DFT results

Calculations on the (100) surface of Rh2ZnIn2 (space group P4/mbm) (13.0 Å film) with r2SCAN yield a mean distance to the nearest neighbour of 2.565 Å, a distance between the film's outermost nuclei of 11.89 Å and a shortest distance between two atoms of 2.452 Å.

Calculations on a neutral P monovacancy in CrPO5 (space group Cc, No. 9) (supercell of 28 atoms) with r2SCAN+rVV10 yield a calculated widest gap near the Fermi level of 1.327 eV and a calculated gap between filled and empty levels of 0.338 eV.

With r2SCAN+rVV10, we obtain for AuCu2Co2Hf3 (space group Ama2, No. 40) a density of states within about 0.4 eV of the Fermi level of 0.655 states/eV per atom.

With r2SCAN+SOC, we obtain for a WTa5(110) slab (space group P4/mmm, No. 123) (4.6 Å thick film) (remark: doubtful) a density of states within about 0.2 eV of the Fermi level of 1.264 states/eV per atom.

Calculations on the (110) surface of Sc2InAlN4 (space group P4mm) (11.1 Å film) with r2SCAN yield a calculated band gap of 1.16 eV.

With mBEEF, we obtain for N replacing O (site 3 of 3) in WPO5 (space group C2/c, No. 15) (1-in-20 replacement) (remark: doubtful: it includes the strain energy of another functional's geometry) a substitution energy of 2.48 eV.

With vdW-DF3-opt1, we obtain for a neutral Sr monovacancy in Ga2Zn3Sr (space group P6/mmm, No. 191) (supercell of 36 atoms) a density of states within about 0.4 eV of the Fermi level of 0.352 states/eV per atom.

With optB86b-vdW, we obtain for ZrGe2 (space group P6_222, No. 180) a density of states within about 0.4 eV of the Fermi level of 0.455 states/eV per atom.

With DD-RSH-CAM, we obtain for wadsleyite (Mg2SiO4) (space group Imma, No. 74) a calculated widest gap near the Fermi level of 9.033 eV and a calculated gap between filled and empty levels of 9.033 eV. As measured, Mg2SiO4 (forsterite, Pnma) has a band gap of 8.7 eV (300 K, normal-incidence specular reflectance).

Calculations on the (110) surface of MgLa2Zn (space group Fm-3m) (8.0 Å film) with r2SCAN yield a surface energy of 0.78 J/m².

With r2SCAN, we obtain for the (110) surface of Co4PtNi4 (space group I4/mmm) (21.2 Å film) a magnetic moment of 1.22 μB per atom.

With PBEsol, we obtain for Ni replacing Pt in PdPt4CrP (space group P4/mmm, No. 123) (1-in-16 replacement) a substitution energy of 0.15 eV.

Calculations on S replacing Br in ZrTl2Cl4Br2 (space group C2/m, No. 12) (1-in-8 replacement) with r2SCAN yield a calculated widest gap near the Fermi level of 2.196 eV and a calculated gap between filled and empty levels of 0.765 eV.

With PBEsol, we obtain for an In2Ti3(10-11) slab (space group R-3m, No. 166) (11.7 Å thick film) a magnetic moment of 0.15 μB per atom.

Calculations on a Sn2AuSb(11-20) slab (space group R-3m, No. 166) (6.3 Å thick film) with LDA yield a density of states within about 0.2 eV of the Fermi level of 0.489 states/eV per atom.

With r2SCAN+SOC, we obtain for a neutral W-on-Rh antisite in RhW3B3 (space group Cmcm, No. 63) (42-atom host supercell, chemical potentials taken from the elemental phases) a formation energy of 1.22 eV.

With WC, we obtain for a neutral Nb monovacancy (site 1 of 4) in Nb7TaAs3P5 (space group C2, No. 5) (32-atom host supercell, chemical potentials taken from the elemental phases) (remark: doubtful: it includes the strain energy of another functional's geometry) a formation energy of 4.37 eV.

With M06-HF, we obtain for KMgCuS2 (space group P-1) a calculated widest gap near the Fermi level of 8.622 eV and a calculated gap between filled and empty levels of 8.622 eV.

With PBEsol, we obtain for a neutral Sr vacancy (17-fold site) in Sr3Ag8In3 (space group C2/m) (28-atom cell) a density of states within about 0.4 eV of the Fermi level of 0.426 states/eV per atom.

With EV93, we obtain for a CuLa4Mg(110) slab (space group P4/mmm, No. 123) (10.4 Å thick film) a work function of 2.53 eV.

Calculations on RbSc5Te2Se6 (space group Cm) with r2SCAN yield an electron effective mass of 0.91 electron masses.

Calculations on a NbTa2(10-10) slab (space group P-3m1, No. 164) (4.0 Å thick film) with WC yield a density of states within about 0.2 eV of the Fermi level of 1.696 states/eV per atom.

With PBEsol, we obtain for V5MnRu4 (space group P4/mmm) a lowest optical phonon at the zone centre (negative if imaginary) of 67.83 cm⁻¹.

With WC, we obtain for an Au6Pd3Mn2(001) slab (space group C2/m, No. 12) (9.8 Å thick film) a density of states within about 0.2 eV of the Fermi level of 0.366 states/eV per atom, a spin polarisation near the Fermi level of -12.10 % and a largest spin moment on one atom of 4.273 μB.